{"compound": "ordered Sn0.5Ge0.5", "space_group": "#51", "system": "(001) slab, film thickness: 18.8 Å, termination: H", "method": "r²SCAN", "workfunction [eV]": 4.62}
{"compound": "ordered HfSe0.5S1.5", "space_group": "#164", "method": "r²SCAN+D3(BJ)", "volume per atom [Å3/atom]": 23.1}
{"compound": "GeSi2N4", "space_group": "P21/m", "system": "(010) surface, 4.4 Å film", "method": "GGA-PBE", "remark": "doubtful: it includes the strain energy of another functional's geometry", "surface energy γ [J m-2]": 2.50}
{"compound": "MoAl5", "space_group": "P6322", "method": "revTPSS", "DOS near EF (about ±0.4 eV) [states/eV per atom]": 0.199}